## 1T-HfSe2 (P-3m1), -3.6% biaxial strain in the (0001) plane
DFT-LDA results
E$_{strain}$: 27.50 meV/atom
average in-plane stress (tensile positive): -5.273 GPa

## Ca$_2$NI (P6$_3$/mmc, hexagonal), +2% (10$\bar{1}$0) biaxial strain
GGA-PBEsol results
E$_{strain}$: 6.091 meV/atom
average in-plane stress (tensile positive): 2.139 GPa

## 2H-germanium, +2.4% (11$\bar{2}$0) biaxial strain
optB88-vdW results
E$_{strain}$: 11.14 meV/atom
average in-plane stress (tensile positive): 2.941 GPa

## LiSr$_2$AgO$_4$ (P4/mmm, tetragonal), +3% strain applied along the [001] axis
GGA-PBEsol results
E$_{strain}$: 5.484 meV/atom
axial stress under uniaxial loading (tensile positive): 4.518 GPa